First-principles data

Within r2SCAN+U, cesium tungsten fluoride (Cs2WF6) in P-3m1 is found to have an electron mass (in the ab plane) of 40 m_e and an electron mass (along c) of 7.9 m_e.

Within r2SCAN+rVV10, K6Br3Cl2F in C2/m is found to have an electron mass (at 3° from the normal to the ab plane) of 0.43 m_e and an electron mass (across that direction) of 0.44 m_e.

Within r²SCAN, KUVO6 in P21/c is found to have an electron mass (along b) of 2.9 m_e and an electron mass (along c) of 5.0 m_e.

ordered NaI0.5Cl0.5 in R-3m was studied in r2SCAN+rVV10, where its electron mass (in the ab plane) equals 0.41 m_e and its electron mass (along c) equals 0.33 m_e.

Ni6OF11 in Amm2 was studied in r2SCAN+U, where its electron mass (along a) equals 4.4 m_e and its electron mass (along b) equals 7.4 m_e.

rubidium fluoride (RbF3) in P212121 was studied in r²SCAN, where its electron mass (along a) equals 18 m_e and its electron mass (along b) equals 25 m_e.

Within r2SCAN+rVV10, C6H9N3O5 in P-1 is found to have an electron mass (at 22° from [1−1−1]) of 3.9 m_e, an electron mass (at 8° from [110]) of 4.3 m_e and an electron mass (at 16° from [01−1]) of 8.9 m_e.

Within r2SCAN+rVV10, C3H8BrNPd in P21/c is found to have an electron mass (at 2° from [10−1]) of 0.55 m_e, an electron mass (along b) of 2.8 m_e and an electron mass (at 20° from the normal to the bc plane) of 14 m_e.